amorphous indium gallium zinc oxide with an atomic ratio of In:Ga:Zn = 3:2:1, Zn atom (neighbours O at 1.83, 1.91 and 2.05 Å; nearest metal Ga at 3.13 Å; 2.4 Å from the defect) at an O vacancy (charge +2; the missing O was bonded to 2 In, 1 Ga and 1 Zn; nearest metals In at 2.3 Å, In at 2.3 Å, Ga at 2.3 Å, Zn at 2.4 Å and Ga at 3.6 Å) by HSE06 ΔSCF on r²SCAN geometries (remark: not checked against measurements; a learned potential made the glass; includes a lasting rearrangement of the glass; without the cell's charged background, about 0.2 eV higher per unit of positive charge) => Zn 2p XPS binding energy shift vs. the mean over Zn atoms in the defect-free film 1.40 eV
amorphous indium gallium zinc oxide with an atomic ratio of In:Ga:Zn = 2:1:3, Zn atom (with a share of the trapped electrons; neighbours O at 1.97, 2.00 and 2.01 Å; nearest metal In at 2.65 Å; 2.88 Å from the defect) at an O vacancy holding one H (charge -1; as H on metal; the missing O was bonded to 1 Ga and 3 Zn; nearest metals Ga at 1.8 Å, Zn at 1.9 Å, Zn at 2.5 Å, Zn at 2.9 Å and Zn at 3.3 Å) by HSE06 ΔSCF on r²SCAN geometries (remark: not checked against measurements; a learned potential made the glass; it may ionize in a larger cell; metals trap two of the electrons, and in HSE06 such forms are almost never as stable as charge +1; without the cell's charged background, about 0.2 eV higher per unit of positive charge) => Zn 2p XPS binding energy shift vs. the mean over Zn atoms in the defect-free film -0.53 eV
amorphous Al2O3 on amorphous InGaZnO4, Zn atom (bonded to 4 O at 1.83 to 2.08 Å; 4.0 Å from the defect's centre; 2.4 Å into the amorphous InGaZnO4 from the interface) at C on O's site with added H (charge +7; 4.6 Å into the amorphous InGaZnO4 from the interface) in a stack by HSE06 ΔSCF (remark: atoms' shifts narrowly missed their lab check; one small model of the interface; includes a wider rearrangement of the stack; an unsure alignment; atoms move off their sites) => Zn 2p core-level shift with respect to the mean binding energy in the interior of a-InGaZnO4 without the defect 1.44 eV
zinc-blende ZnSe (F-43m), hydrogen–chlorine defect pair (H_i–Cl_Se), charge 0, atom: Zn with 1 H at 1.69 Å, 3 Se at 2.44 to 2.63 Å and 1 Cl at 2.94 Å, 1.7 Å from the defect by r²SCAN ΔSCF (remark: such values missed their lab check, which had only other elements) => Zn 2p XPS chemical shift relative to the defect-free host -0.07 eV, initial-state term of ΔE_B(Zn 2p) (defective minus perfect crystal) -0.12 eV, final-state contribution to the Zn 2p core-level shift relative to the perfect crystal 0.05 eV
amorphous indium gallium zinc oxide with an atomic ratio of In:Ga:Zn = 1:3:2, Zn atom (neighbours O at 1.92, 1.97, 2.00 and 2.20 Å; nearest metal Ga at 2.89 Å; 2.12 Å from the defect) at an O vacancy (charge +2; the missing O was bonded to 2 Ga and 1 Zn; nearest metals Ga at 1.9 Å, Zn at 2.1 Å, Ga at 2.6 Å, Ga at 3.2 Å and Zn at 3.3 Å) by HSE06 ΔSCF on r²SCAN geometries (remark: not checked against measurements; a learned potential made the glass; without the cell's charged background, about 0.2 eV higher per unit of positive charge) => Zn 2p XPS binding energy shift vs. the mean over Zn atoms in the defect-free film 0.77 eV
amorphous In-Zn oxide (In:Zn = 1:5), Zn atom (with a share of the trapped electrons; neighbours O at 1.93, 2.05 and 2.25 Å; nearest metal Zn at 2.44 Å; 1.53 Å from the defect) at an O vacancy (charge 0; the missing O was bonded to 1 In and 3 Zn; nearest metals Zn at 1.5 Å, Zn at 2.0 Å, Zn at 2.4 Å, In at 2.5 Å and Zn at 3.1 Å) by r²SCAN ΔSCF (remark: not checked against measurements; a learned potential made the glass) => Zn 2p XPS binding energy shift vs. the mean over Zn atoms in the defect-free film -0.03 eV
a-Al2O3-coated a-InGaZn4O7, Zn atom (bonded to 3 O at 1.86 to 1.91 Å; 3.0 Å from the defect's centre; 1.6 Å into the amorphous InGaZn4O7 from the interface) at an O vacancy with added S (charge +6; 0.9 Å into the amorphous Al2O3 from the interface) in a stack by PBEsol ΔSCF on HSE06 geometries (remark: atoms' shifts narrowly missed their lab check; one small model of the interface; includes a wider rearrangement of the stack; an unsure alignment; atoms move off their sites; the passivant doesn't stay bonded at the defect) => Zn 2p chemical shift relative to the same atom in the absence of the defect 1.28 eV, initial-state part of the defect-induced Zn 2p BE shift (same atom, with vs. without the defect) 1.58 eV, final-state contribution to the Zn 2p core-level shift relative to the same atom without the defect -0.30 eV
amorphous indium gallium zinc oxide with an atomic ratio of In:Ga:Zn = 5:1:3, Zn atom (with a share of the trapped electrons; neighbours O at 1.95, 1.99 and 2.05 Å; nearest metal In at 2.54 Å; 4.71 Å from the defect) at interstitial H (charge -1; as a hydroxyl; nearest metals Zn at 2.3 Å, In at 2.6 Å, Ga at 2.8 Å, In at 2.9 Å and Zn at 3.0 Å) by r²SCAN ΔSCF (remark: not checked against measurements; a learned potential made the glass; it may ionize in a larger cell; metals trap two of the electrons, and in HSE06 such forms are almost never as stable as charge +1; without the cell's charged background, about 0.2 eV higher per unit of positive charge) => Zn 2p XPS binding energy shift vs. the mean over Zn atoms in the defect-free film -0.07 eV
a-GaZnO (Ga:Zn = 2:1), Zn atom (neighbours O at 1.93, 1.97 and 2.05 Å; H at 1.63 Å; nearest metal Ga at 2.71 Å; 1.63 Å from the defect) at interstitial H (charge -1; as H on metal; nearest metals Zn at 1.6 Å, Ga at 1.9 Å, Ga at 2.9 Å, Ga at 2.9 Å and Ga at 3.0 Å) by HSE06 ΔSCF on r²SCAN geometries (remark: not checked against measurements; a learned potential made the glass; usually not the lowest form at this charge; without the cell's charged background, about 0.2 eV higher per unit of positive charge) => Zn 2p XPS binding energy shift vs. the mean over Zn atoms in the defect-free film -0.38 eV
α-Al2O3 (R-3c), zinc–carbon defect pair (Zn_Al–C_O), charge +1, atom: Zn with 5 O at 1.86 to 2.32 Å and 1 C at 2.01 Å, part of the defect by r²SCAN ΔSCF (remark: such values missed their lab check, which had only other elements) => Zn 2p core-level shift with respect to Zn_Al in the -1 charge state 1.25 eV, initial-state Zn 2p binding-energy shift with respect to the Zn_Al defect with charge -1 1.81 eV, final-state contribution to the Zn 2p core-level shift relative to Zn on the Al site in charge state -1 -0.56 eV
amorphous InGaZnO4, Zn atom (neighbours O at 1.90, 1.94 and 2.14 Å; H at 1.62 Å; nearest metal Ga at 3.05 Å; 1.62 Å from the defect) at interstitial H (charge -1; as H on metal; nearest metals Zn at 1.6 Å, In at 1.9 Å, Zn at 2.5 Å, Ga at 3.5 Å and Ga at 3.5 Å) by HSE06 ΔSCF on r²SCAN geometries (remark: not checked against measurements; a learned potential made the glass; usually not the lowest form at this charge; without the cell's charged background, about 0.2 eV higher per unit of positive charge) => Zn 2p XPS binding energy shift vs. the mean over Zn atoms in the defect-free film -0.05 eV
a-GaZnO (Ga:Zn = 1:1), Zn atom (with a share of the trapped electrons; neighbours O at 1.90 and 2.01 Å; nearest metal Zn at 2.38 Å; 1.88 Å from the defect) at an O vacancy (charge 0; the missing O was bonded to 4 Zn; nearest metals Zn at 1.8 Å, Zn at 1.8 Å, Zn at 1.9 Å, Zn at 3.0 Å and Ga at 3.3 Å) by LAK ΔSCF on r²SCAN geometries (remark: not checked against measurements; a learned potential made the glass) => Zn 2p XPS binding energy shift vs. the mean over Zn atoms in the defect-free film 0.10 eV
a-InZnO (In:Zn = 1:3), Zn atom (neighbours O at 1.93, 1.94 and 1.96 Å; H at 1.68 Å; nearest metal Zn at 2.70 Å; 1.68 Å from the defect) at interstitial H (charge -1; as H on metal; nearest metals Zn at 1.7 Å, In at 1.9 Å, Zn at 2.2 Å, In at 2.5 Å and Zn at 2.9 Å) by r²SCAN ΔSCF (remark: not checked against measurements; a learned potential made the glass; usually not the lowest form at this charge; without the cell's charged background, about 0.2 eV higher per unit of positive charge) => Zn 2p XPS binding energy shift vs. the mean over Zn atoms in the defect-free film -0.08 eV
a-GaZnO (Ga:Zn = 1:5), Zn atom (with a share of the trapped electrons; neighbours O at 1.94, 2.10 and 2.13 Å; nearest metal Zn at 2.38 Å; 1.65 Å from the defect) at an O vacancy (charge 0; the missing O was bonded to 4 Zn; nearest metals Zn at 1.6 Å, Zn at 1.7 Å, Zn at 1.9 Å, Zn at 2.4 Å and Zn at 3.1 Å) by r²SCAN ΔSCF (remark: not checked against measurements; a learned potential made the glass) => Zn 2p XPS binding energy shift vs. the mean over Zn atoms in the defect-free film -0.31 eV
amorphous In-Ga-Zn oxide (In:Ga:Zn = 1:1:2), metal atom (of those within 4 Å) whose 1s level changes most at interstitial H (charge +1) by HSE06 ΔSCF on r²SCAN geometries (remark: not checked against measurements; a learned potential made the glass; without the cell's charged background, about 0.2 eV higher per unit of positive charge; some sites include a lasting rearrangement of the glass) => site-averaged Zn 2p CLS (17 Zn sites, site BE minus mean Zn BE in the defect-free film) 0.23 eV, Zn 2p binding energy minus its mean value in the defect-free film (minimum over 17 Zn sites) -0.28 eV, Zn 2p BE shift vs. the defect-free film's Zn mean (highest of 17 sites occupied by Zn) 0.63 eV
amorphous In-Ga-Zn oxide (In:Ga:Zn = 1:1:4), Zn atom (with a share of the trapped electrons; neighbours O at 1.99, 1.99 and 2.10 Å; nearest metal In at 2.63 Å; 2.35 Å from the defect) at interstitial H (charge -1; as a hydroxyl; nearest metals Zn at 2.3 Å, Zn at 2.7 Å, Zn at 2.7 Å, Ga at 2.8 Å and In at 2.8 Å) by r²SCAN ΔSCF (remark: not checked against measurements; a learned potential made the glass; metals trap two of the electrons, and in HSE06 such forms are almost never as stable as charge +1; includes a lasting rearrangement of the glass; without the cell's charged background, about 0.2 eV higher per unit of positive charge) => Zn 2p XPS binding energy shift vs. the mean over Zn atoms in the defect-free film 0.36 eV
a-InZnO (In:Zn = 1:1), Zn atom (neighbours O at 1.95, 1.98 and 2.02 Å; H at 1.62 Å; nearest metal Zn at 2.78 Å; 1.62 Å from the defect) at an O vacancy holding one H (charge -1; as H on metal; the missing O was bonded to 1 In and 2 Zn; nearest metals Zn at 1.7 Å, Zn at 1.9 Å, In at 2.1 Å, Zn at 3.3 Å and Zn at 3.5 Å) by HSE06 ΔSCF on r²SCAN geometries (remark: not checked against measurements; a learned potential made the glass; it may ionize in a larger cell; metals trap two of the electrons, and in HSE06 such forms are almost never as stable as charge +1; without the cell's charged background, about 0.2 eV higher per unit of positive charge) => Zn 2p XPS binding energy shift vs. the mean over Zn atoms in the defect-free film 0.39 eV
CuAu-I ordered In0.5Ga0.5As, zinc–sulfur defect pair (Zn_Ga–S_As), In and Ga in alternate (001) planes (the real alloy is mostly random), charge 0, atom: Zn with 3 As at 2.45 to 2.46 Å and 1 S at 2.58 Å, part of the defect by HSE06 ΔSCF on r²SCAN geometries (remark: such values missed their lab check, which had only other elements; one k-point can split like atoms by about 0.3 eV) => Zn 2p core-level shift with respect to Zn_Ga in the -1 charge state 0.51 eV
amorphous indium gallium zinc oxide with an atomic ratio of In:Ga:Zn = 3:1:1, Zn atom (neighbours O at 2.00, 2.02, 2.05 and 2.11 Å; H at 1.72 Å; nearest metal In at 2.81 Å; 1.72 Å from the defect) at interstitial H (charge -1; as H on metal; nearest metals Zn at 1.7 Å, In at 1.8 Å, Zn at 2.8 Å, Ga at 3.1 Å and In at 3.2 Å) by r²SCAN ΔSCF (remark: not checked against measurements; a learned potential made the glass; usually not the lowest form at this charge; without the cell's charged background, about 0.2 eV higher per unit of positive charge) => Zn 2p XPS binding energy shift vs. the mean over Zn atoms in the defect-free film 0.13 eV
amorphous In-Ga-Zn oxide (In:Ga:Zn = 1:4:1), Zn atom (with a share of the trapped electrons; neighbours O at 1.96, 1.99 and 2.04 Å; nearest metal Ga at 2.39 Å; 4.61 Å from the defect) at an O vacancy holding one H (charge -1; as H on metal; the missing O was bonded to 1 In, 1 Ga and 2 Zn; nearest metals Zn at 1.9 Å, Zn at 2.0 Å, Ga at 2.2 Å, In at 2.2 Å and Ga at 3.4 Å) by HSE06 ΔSCF on r²SCAN geometries (remark: not checked against measurements; a learned potential made the glass; metals trap two of the electrons, and in HSE06 such forms are almost never as stable as charge +1; includes a lasting rearrangement of the glass; without the cell's charged background, about 0.2 eV higher per unit of positive charge) => Zn 2p XPS binding energy shift vs. the mean over Zn atoms in the defect-free film -0.11 eV
amorphous In-Zn oxide (In:Zn = 2:1), Zn atom (neighbours O at 1.83, 1.84 and 1.93 Å; nearest metal Zn at 3.13 Å; 2.41 Å from the defect) at an O vacancy (charge +2; the missing O was bonded to 1 In and 3 Zn; nearest metals Zn at 1.9 Å, Zn at 2.3 Å, Zn at 2.4 Å, In at 2.5 Å and In at 3.3 Å) by r²SCAN ΔSCF (remark: not checked against measurements; a learned potential made the glass; without the cell's charged background, about 0.2 eV higher per unit of positive charge) => Zn 2p XPS binding energy shift vs. the mean over Zn atoms in the defect-free film 0.51 eV
amorphous indium gallium zinc oxide with an atomic ratio of In:Ga:Zn = 5:1:6, Zn atom (with a share of the trapped electrons; neighbours O at 1.99, 2.06 and 2.17 Å; nearest metal Zn at 2.43 Å; 1.6 Å from the defect) at an O vacancy with one H 2.4 Å away (charge -1; as H on metal; the missing O was bonded to 1 In and 2 Zn; the metals nearest to the vacant site are Zn at 1.5 Å, Zn at 1.6 Å, In at 2.4 Å, Zn at 2.8 Å and Zn at 2.9 Å) by r²SCAN ΔSCF (remark: not checked against measurements; a learned potential made the glass; it may ionize in a larger cell; metals trap two of the electrons, and in HSE06 such forms are almost never as stable as charge +1; without the cell's charged background, about 0.2 eV higher per unit of positive charge) => Zn 2p XPS binding energy shift vs. the mean over Zn atoms in the defect-free film -0.16 eV